interstitial H near the Si0.5Ge0.5/Si(001) heterointerface, Si0.5Ge0.5 coherent with the Si substrate, 1.4 Å into the Si0.5Ge0.5 from interface 1, bonded to 1 Ge + 1 Si at charge +1, bonded to 1 Si at charge -1 / HSE06 (remark: one site in one model; a metastable level; its depth differs with its charge; this method missed its lab check; includes rebonding) / vertical trap level above EV of Si0.5Ge0.5, charge state +1 → 0: 0.54 eV / E_rel (q: +1 → 0, after the vertical transition): 0.07 eV / vertical trap level above EV of Si0.5Ge0.5, charge state 0 → +1: 0.42 eV / E_rel (q: 0 → +1, after the vertical transition): 0.05 eV / configuration-coordinate difference ΔQ between the +1 and 0 charge states: 7.8 amu^½ Å